Calculated properties

compound & symmetry & case & method & result \\
\hline
hexagonal NbSi2 & - & (21-31) slab & r2SCAN meta-GGA & surface energy γ 2.18 J m-2 \\
CaRhCu & Imma & (1 0 1) slab & RPBE & RPBE molecular adsorption energy of CO2 -1.54 eV \\
Y2(SeO4)3 & Pbcn & - & r2SCAN meta-GGA & total magnetic moment per atom 0.00 μB/atom \\
Sr2GaNbO6 & I4/m & - & r2SCAN+rVV10 & density 5.93 g/cc; E_coh per atom 6.13 eV atom⁻¹ \\
B2 VMn & - & (1 1 0) slab & r2SCAN meta-GGA & work function 4.51 eV \\
Mg6Cd2O & Fm-3m & - & r2SCAN+rVV10 & volume per atom 18.3 Å^3/atom \\
Ti4BN2 & P-1 & (001) surface & r2SCAN meta-GGA & r2SCAN energy change on adsorption of H2 without dissociation -0.16 eV \\
Hf5Al3C & P63/mcm & - & r2SCAN+rVV10 & density 10.17 g/cc; decomposition energy (negative if stable) 74 meV/atom; E_coh per atom 6.35 eV atom⁻¹; density of states at the Fermi level 0.67 per eV per atom \\